Simulation summary

Within r2SCAN, the (01-15) surface of Li3Al2 [R-3m] is found to have a WF of 3.8 eV.
Within r2SCAN, the (311) surface of Pd3Se4 [Fd-3m] is found to have a WF of 5.4 eV.
Experiment gives CoSi (P213) a work function of 4.87 eV (polycrystal). The (210) surface of B20 cobalt monosilicide [P213] (non-spin-polarized) was studied in r2SCAN, where its WF equals 4.9 eV.
The (110) surface of ZrFeIr [Imma] was studied in r2SCAN, where its WF equals 3.9 eV.
The (10-14) surface of BaGaGe [P63/mmc] was studied in r2SCAN, where its WF equals 3.1 eV.
Within r2SCAN, the (120) surface of Fe4Co [I4/m] is found to have a WF of 3.7 eV.
The (011) surface of Y3Ni2Al9 [Immm] (non-spin-polarized) was studied in r2SCAN, where its WF equals 4.1 eV.
The (110) surface of Sc2Ir5AlB2 [P4/mbm] was studied in r2SCAN, where its WF equals 4.1 eV.
The (111) surface of Tc5Si3 [I4/mcm] was studied in r2SCAN, where its WF equals 4.6 eV.
The (11-24) surface of NiAs-type cobalt arsenide was studied in r²SCAN+rVV10, where its WF equals 5.1 eV.
Within r²SCAN+rVV10, the (010) surface of Ba5In2O2 [C2/m] is found to have a WF of 2.6 eV.
The (10-12) surface of BaPt [P63/mmc] was studied in r2SCAN, where its WF equals 2.4 eV.
Within r2SCAN, the (301) surface of lautite (CuAsS) [Pnma] is found to have a WF of 5.1 eV.
The (001) surface of Sr2Pd6Ge [C2/m] was studied in r2SCAN, where its WF equals 4.4 eV.
Within r2SCAN, the (001) surface of Ru2Ir [Cmcm] is found to have a WF of 5.3 eV.
The (211) surface of Heusler ScPd2Sn [Fm-3m] was studied in r2SCAN, where its WF equals 4.0 eV.